DFT results

the gas-phase ligand exchange ZrH3F + SiH4 → ZrH4 + SiH3F by ωB97X-D3(BJ) → length of the newly formed Zr–H bond in the first product 1.85 Å, MBO(Zr–H) for the new bond in the first product 0.96, partial atomic charge (Hirshfeld) on Zr in product 1 0.73 e, newly formed Si–F bond distance in product 2 1.61 Å, Mayer bond index for the Si-F bond formed in the second product 1.06, Hirshfeld partial charge q(Si) in the second product 0.43 e